Calculated properties

A surface Ru atom (bonded to 9 Ru, and to O of the adsorbate; 0.1 Å above the adsorbate-free surface's top heavy atom; one of 2 alike) beside intact adsorbed (3-aminopropyl)triethoxysilane on bare Ru(0001) (coverage 0.63 per nm²) was studied in r²SCAN+rVV10, where its d_min(Ru–Ru) equals 2.59 Å, its largest bonded Ru–Ru distance equals 2.76 Å and its bond length between surface Ru and adsorbate O equals 2.31 Å.